First-principles data

(0001) beta-Si3N4 surface, 7.3 Å thick film by DFT (PBEsol) → electron affinity χ 3.94 eV; vs expt.: Si3N4 (amorphous): electron affinity 2.1 eV
tetragonal ZrOS (P4/nmm), (101) surface, 9.3 Å film by DFT (PBE) → electron affinity χ 3.99 eV